At the TASK level, an O dangling bond (backed by one Ge) near the interface of GeO2 on Ge(001) (5.0 Å from interface 2 on the amorphous GeO₂ side) (remark: one site in one model; one charge is only metastable; the same calculation in HSE06 missed its lab check) shows a trap energy ET − EV for the 0/-1 transition, referenced to the Ge valence band of -0.51 eV.